We ran r2SCAN+rVV10 with HSE06 band edges on the V3Ge(110)/AlInP2(100) [zincblende (110)] contact (remark: this method failed a lab check: a barrier's change between two metals on one substrate) and found that its electron injection barrier is 0.888 eV and its hole injection barrier is 1.30 eV.